At the HSE12 level, substitutional Mo on the Zr site (site 1 of 3) in Zr5HfN6 [#187] (on 1 of 20 sublattice sites) shows a N(E) within ~0.4 eV of E_F of 0.187 states/eV per atom.